First-principles data

With PET-MAD-S 1.6 (machine-learned potential), we obtain for ordered CuAlSTe0.75Se0.25 [Pm] a heat of formation of -0.66 eV per atom. Calculations on MnLiTlRbH6 [P3m1] with r2SCAN yield a total magnetic moment per atom of 0.20 μB per atom. With LDA, we obtain for In substituting for Ge in Ti4GeN3 [P63/mmc] (16.7% In) a mean density of states in a window of roughly ±0.4 eV centred on EF of 0.434 states/eV per atom. With SOGGA, we obtain for Ag substituting for Si in SiN2 [Pa-3] (1 in 16) a substitution energy of 8.00 eV. With PBEsol, we obtain for a lead substitutional on palladium (site 1 of 2) in Fe-Pt-Pd-Ni compound Fe5PtPd2Ni2 [P4mm] (25% Pb substitution) a mean density of states in a window of roughly ±0.4 eV centred on EF of 0.825 states/eV per atom, a spin polarization around the Fermi energy of -51.91 %, a net magnetic moment of the simulation cell (spin only) of 31.21 μ_B and a maximum local spin moment of 2.877 μ_B. With HSE06, we obtain for ordered AlAs0.5Sb0.5 [Pmc21] an atomic volume of 26.0 Å3/atom. With LDA, we obtain for Cu4Zn2Si2TeSe7 [P1] (remark: doubtful: it includes the strain energy of another functional's geometry) a heat of formation of -0.23 eV per atom. With EV93, we obtain for PbSi5Ge6 [P3m1] a mean density of states in a window of roughly ±0.4 eV centred on EF of 0.162 states/eV per atom.